Computed values

Calculations on the reaction Zr-O + NH3 → Zr-NH2 + H-O of one molecule with one Zr-O bond in amorphous ZrO2 (at one 2.02 Å bond picked as typical, with the attacked Zr bonded to 7 O, and the leaving O to 3 Zr at angles of 107° and 145° to the bond) with PBE0-D3(BJ) on r²SCAN+rVV10 geometries (remark: the same calculation in r2SCAN+rVV10 missed its lab check on reaction energies; a learned potential made the glass; other bonds change too; the search is unsure in glasses with a metal; the attacked bond doesn't fully break) yield a product-state energy with the free molecule plus empty glass as the zero of energy (negative = more stable) of 1.46 eV.

Calculations on the reaction acac* + O* → CH3C(O)CHC(CH2)O* + OH* on Ru(10-15) (acac: acetylacetonate) with rev-vdW-DF2 (remark: not checked against measurements) yield an energy change of the surface reaction, each species adsorbed on its own of 0.08 eV.

Calculations on the reaction Al-O + HF → Al-F + H-O of one molecule with one Al-O bond in glassy Zr2Al2O7 (one site selected for a low-lying product, d(Al–O) = 1.76 Å, ∠Al–O–Al = 116° and 141° involving this bond, attacked Al with 4 O neighbors, leaving O with 3 Al) with PBE0-D3(BJ) on r²SCAN+rVV10 geometries (remark: the same calculation in r2SCAN+rVV10 missed its lab check on reaction energies; a learned potential made the glass; other bonds change too; the search is unsure in glasses with a metal; the molecule splits at another bond first; the attacked bond doesn't fully break) yield a product-state energy with the free molecule plus empty glass as the zero of energy (negative = more stable) of -1.17 eV.

Calculations on the reaction O-[C3H9Si]* + Hf(NMe2)4 → O-Hf(NMe2)3* + [C3H9Si]NMe2 (Hf(NMe2)4 = tetrakis(dimethylamido)hafnium) at a full inhibitor layer of (dimethylamino)trimethylsilane (bound by SiMe3(NMe2) + H* → SiC3H9* + C2H7N; 2.7 per nm²), less one molecule per cell, on amorphous MoO3 with 4.1 OH per nm² (a model of molybdenum's native oxide) (1.46 nm² cell) with optB88-vdW//r²SCAN+rVV10 (remark: not checked against measurements; a structure isn't fully relaxed; may be too low, as electrons probably enter the slab's coarsely sampled conduction band; one patch of a glass that a learned potential made) yield a reaction energy from the separated reactants to the separated products of -0.39 eV.

Calculations on TaF2* → TaF* + F* on the N-terminated ε-TaN(10-11) surface with RPBE//rev-vdW-DF2 (remark: this method puts whole depositions too far uphill) yield an energy change of the surface reaction, each species adsorbed on its own of -0.27 eV.

Calculations on the reaction Al(N(CH3)2)(CH3)2* → Al(CH3)2* + N(CH3)2* on Mo(110) with r²SCAN+rVV10//rev-vdW-DF2 (remark: this method puts whole depositions too far uphill) yield an energy change of the surface reaction, each species adsorbed on its own of 0.01 eV.

With rev-vdW-DF2, we obtain for SiH3CH2CHCH2* decomposition to CH2CHCH2* + SiH3* on an Si-terminated PtSi(011) slab with axes labelled so that b < a < c (remark: not checked against measurements) an energy change of the surface reaction, each species adsorbed on its own of -0.53 eV.

Calculations on the reaction O-[C4H12NSi]* + HfCl4 → O-HfCl3* + [C4H12NSi]Cl* at a full inhibitor layer of bis(dimethylamino)dimethylsilane (bound by SiMe2(NMe2)2 + H* → SiC4H12N* + C2H7N; 2.0 per nm²), less one molecule per cell, on amorphous TiO2 with 4.1 OH/nm² (lateral cell area: 1.46 nm²) with rev-vdW-DF2//r²SCAN+rVV10 (remark: not checked against measurements; one patch of a glass that a learned potential made) yield an adsorbed-product state energy with respect to the isolated reactants of -0.58 eV.